Simulation summary

## Zr3CdH (Pm-3m)
DFT-r2SCAN results
unscreened Drude plasma energy: 3.42 eV
lowest bulk plasmon energy: 13.75 eV
Q_LSP (−ε′/ε″) at 633 nm: 0.60
fraction of incident sunlight absorbed by an opaque specimen: 39 %
daylight transmission at 10 nm thickness: 32 %
average imaginary part of the interband relative permittivity (800–2500 nm): 49

## Sc2Ni3Ge (R-3m)
DFT-r2SCAN results
volume-normalized absorption cross section of a small nanosphere in water (400–700 nm): 19 μm²/μm³
volume-normalized absorption cross section of a small nanosphere in water (700–1350 nm): 4.8 μm²/μm³

## CsIn(SO4)2 (P-3)
DFT-r2SCAN results
conduction-band density-of-states effective mass: 0.77 m0
conduction band effective density of states N_c at 300 K: 1.7e+19 per cm³
energy of the next conduction band above the lowest one: 2.45 eV
hole effective mass m_p*: 4.8 m0
m*_DOS,h: 7.4 m0
effective density of states in the valence band at 300 K: 5.1e+20 per cm³

## MgRh2 (Cm)
DFT-HSE06 results
calculated VBM–CBM gap: 0.00 eV

## SrSn3Te4 (Cmmm)
DFT-HSE06 results
calculated min. direct gap: 0.53 eV
calculated band gap with SOC: 0.26 eV
calculated direct gap E_g,dir with spin-orbit coupling included: 0.29 eV

## W2Ir5Pt (Amm2)
DFT-r2SCAN results
imaginary dielectric function ε_2 (interband only) at 3 eV: 34
imaginary dielectric function ε_2 (interband only) at 5 eV: 13

## Ti5Ge3 (P6_3/mcm)
DFT-r2SCAN results
elastic constant C11: 273 GPa
elastic constant C12: 116 GPa
elastic constant C13: 51.7 GPa
elastic constant C33: 274 GPa
elastic constant C44: 84.7 GPa

## C10H20F2N2O2Si2 (P2_1/c)
r2SCAN+rVV10 results
avg. Bader vol. (N): 11.0 Å3
avg. Bader vol. (H): 7.0 Å3
avg. Bader vol. (Si): 3.9 Å3
avg. Bader vol. (C): 10.2 Å3
avg. Bader vol. (O): 16.3 Å3
avg. Bader vol. (F): 16.2 Å3

## Rh5CuZn6 (Immm)
DFT-r2SCAN results
ΔH_f: -0.42 eV per atom

## RbReCl4 (Cmcm)
r2SCAN+rVV10 results
VB1–VB2 splitting: 0.00 eV

## BaAgSF (P4/nmm)
r2SCAN + SOC results
hole-band spin splitting: 0.00 meV
spin-splitting coefficient α_VB: 0.00 eV Å
energy separation of the spin-split conduction bands: 0.00 meV
k-linear conduction-band spin-splitting coefficient: 0.00 eV Å

## Ba2Bi3Sb2 (C2/m)
r2SCAN+rVV10 results
imaginary dielectric function ε_2 (interband only) at 3 eV: 11
imaginary dielectric function ε_2 (interband only) at 5 eV: 7.0